Calculations on OsFeC₈O₈ (C2/m, No. 12) with LDA+U (remark: doubtful: it includes the strain energy of another functional's geometry) yield an energy of mixing from OsC4O4 and FeC4O4 in the Ibam structure of -11.02 meV/atom.